Calculated properties

Sr4ZnIn in P4/mmm; SevenNet-0 (machine-learned potential); bulk elastic modulus: 16 GPa
Hf3Ta2NbC6 in P3m1, trigonal, substitutional Sc impurity at the Hf site (site 2 of 3), 1 of 9 replaced; DFT-PBEsol; density of states within about 0.4 eV of the Fermi energy: 0.256 states/eV per atom
SrTiO3 in R-3c, neutral Sr vacancy, 40-atom cell, from the pure elements; DFT (LDA) (remark: doubtful: it includes the strain energy of another functional's geometry); E_f: 9.4 eV
(110) NbWMo surface in C2/m, monoclinic, 7.8 Å thin film; r²SCAN+SOC; workfunction: 4.0 eV
Sn2Ge6S4TeSe3 in Cm, monoclinic; DFT-r2SCAN (remark: doubtful: it includes the strain energy of another functional's geometry); formation energy referenced to the R3m phases of SnGe3S2Se2 and SnGe3S2Te2: 3.510 meV/atom
Cd3HgTe4 in Amm2; WC; mean atomic volume: 37 Å^3/atom
α-TiAu, substitutional Ga impurity at the Ti site, 1 of 16 replaced; DFT-HSE06; density of states within about 0.4 eV of the Fermi energy: 0.408 states/eV per atom
CoPtF6 in R-3, rhombohedral; r²SCAN+rVV10; magnetic moment per atom: 0.4 μB per atom
Ag2ZnSiS4 in Pc, Sb substituting for Si, 1 in 4; DFT-HSE06; calculated largest Eg near the Fermi energy: 0.941 eV; calculated highest occupied to lowest unoccupied eigenvalue gap: 0.713 eV; total spin magnetic moment of the cell: 1 Bohr magnetons; largest single-site spin moment (m_max): 0.206 Bohr magnetons [observed: undoped Ag2ZnSiS4 (Pc): optical gap = 3.28 eV]
lithium metatantalate in Cmcm, orthorhombic, substitutional N impurity at the O site (next to 2 Li and 1 Ta), 1 of 18 replaced; HSE06@PBE (remark: doubtful); calculated largest Eg near the Fermi energy: 2.333 eV [observed: undoped LiTaO3 (R3c): band gap = 4.6 eV]
(111) Rh3Sn surface in Pm-3m, cubic, 6.8 Å thin film; PET-OMAD-S (machine-learned potential); surface energy per unit area: 1.6 J m-2
Sc8As3PSb4 in I4/mmm, tetragonal; MACE-MPA-0 (machine-learned potential); bulk elastic modulus: 72 GPa
Heusler TiCo2Al, substitutional W impurity at the Ti site, 1 of 8 replaced; DFT-PBEsol; density of states within about 0.4 eV of the Fermi energy: 0.583 states/eV per atom; degree of spin polarisation around EF: 36.64 %; total spin magnetic moment of the cell: 9.867 Bohr magnetons; largest single-site spin moment (m_max): 0.724 Bohr magnetons
B2 cobalt monoaluminide, substitutional Ru impurity at the Co site, 1 of 16 replaced; DFT-r2SCAN; density of states within about 0.4 eV of the Fermi energy: 0.366 states/eV per atom
ditantalum pentoxide in Cmmm, orthorhombic; HISS; calculated largest Eg near the Fermi energy: 4.417 eV; calculated highest occupied to lowest unoccupied eigenvalue gap: 4.417 eV [observed: Ta2O5 (phase not stated): band gap = 4.0 eV]
PdV2Te6, substitutional W impurity at the vanadium site in a sheet, 1 of 6 replaced; DFT-HSE06; total spin magnetic moment of the cell: 0.000 Bohr magnetons; largest single-site spin moment (m_max): 0.017 Bohr magnetons
CaY3Bi4 in P2/c, monoclinic; DFT-PBEsol; Debye temperature from elastic constants: 184.2 K
Fe2Ga3 in P-3m1, trigonal; DFT-PBEsol; speed of sound (shear waves, polycrystal): 2.870 km/s; Debye temperature from elastic constants: 393.7 K
Cu3AsS4 in P-43m, cubic; DFT-r2SCAN; cell length a: 5.257 angstrom
AgInSnTe4 in I-4, tetragonal, substitutional S impurity at the Te site, 1 of 20 replaced; DFT-HSE06; calculated largest Eg near the Fermi energy: 1.431 eV; calculated highest occupied to lowest unoccupied eigenvalue gap: 1.431 eV
KGeCl3 in P21/m, Ga substituting for Ge, 1 in 6; DFT-r2SCAN; total spin magnetic moment of the cell: 1 Bohr magnetons; largest single-site spin moment (m_max): 0.272 Bohr magnetons
(010) Zr2CoS4 surface in Cm, monoclinic, 8.9 Å thin film; DFT-r2SCAN (remark: doubtful); surface energy per unit area: 0.9 J m-2
Ti3ZnC2 in P6_3/mmc, hexagonal, neutral vacant Zn site, 48-atom simulation cell; HISS; density of states within about 0.4 eV of the Fermi energy: 0.295 states/eV per atom
Ge9C in R3m, rhombohedral; DFT-PBEsol; density of states within about 0.2 eV of the Fermi energy: 0.080 states/eV per atom